First-principles data

Task: estimate the r²SCAN+D3(BJ) result for 1T''-vanadium ditelluride (+1% biaxial strain parallel to (010)).
Answer: computed energy band gap 0.00 eV

Task: estimate the r2SCAN meta-GGA result for Y₂Ru₃Au (space group R3̄m) (fixed Y₂Ru₃Cu cell).
Answer: avg. NN distance r_NN 2.777 Å and average of the 6 shortest interatomic distances from the Au site 2.653 Å

Q: What does GGA-PBEsol give for Cd₅Ir₆Al (space group Immm)?
A: The density of electronic states g(E) within roughly 0.4 eV on either side of the Fermi level is 0.847 states/eV per atom, the Hill shear modulus is 62.95 GPa, the E_Hill is 170.1 GPa, the polycrystalline Poisson's ratio ν (Hill average) is 0.351, the longitudinal sound velocity v_l (polycrystalline) is 4.235 km s⁻¹ and the transverse elastic wave velocity in the polycrystal is 2.029 km s⁻¹.

Task: estimate the r2SCAN meta-GGA result for MgCoSn (space group P4/nmm).
Answer: magnetic moment per atom 0.21 Bohr magnetons per atom

Task: estimate the HSE06 hybrid DFT result for CoPt5Zn4 (space group P4/mmm).
Answer: magnetic moment per atom 0.28 Bohr magnetons per atom

Q: What does GGA-PBEsol give for Ti3Ni13 (space group P-6m2)?
A: The magnetic moment per atom is 0.13 Bohr magnetons per atom.

Task: estimate the r2SCAN meta-GGA result for La₄RhAg₂In (space group R3̄m) (+2% biaxial strain parallel to (0001)).
Answer: mean atomic volume 27.7 Å³/atom

Q: What does MS-PBEl give for KFe₂S₂ (space group I4/mmm) (remark: doubtful: it includes the strain energy of another functional's geometry)?
A: The formation energy is -0.50 eV atom⁻¹.